Calculated properties

Crystal  Symmetry  System  Functional  Remark  Surface energy [J/m²]
ordered Sn₀.₅Si₀.₅O₂  Cmmm, #65  (010) surface plane, 6.5 Å film  LDA  doubtful: it includes the strain energy of another functional's geometry  1.33
α-PbF₂  Pnma, #62  (001) surface plane, 15.7 Å film  AM05  -  0.24
rock-salt HfN  Fm3̄m, #225  (001) surface plane, 11.3 Å film  r2SCAN  doubtful: it includes the strain energy of another functional's geometry  1.74
AlTaO₄  P2/c, #13  (001) surface plane, 7.4 Å film  PBE  -  1.46